DFT results

| compound | measured | functional | lattice constant a [Å] | lattice constant c [Å] | density [g/cm³] | mean distance to the nearest neighbour [Å] | shortest distance from B to another atom [Å] |
|---|---|---|---|---|---|---|---|
| h-boron nitride | a = 2.504, c = 6.66 Å (h-BN, 298 K, X-ray structural analysis), density 2.25 g/cm³ (layered, graphite-like) | rev-vdW-DF2 | 2.510 | 6.548 | 2.307 | 1.449 | 1.449 |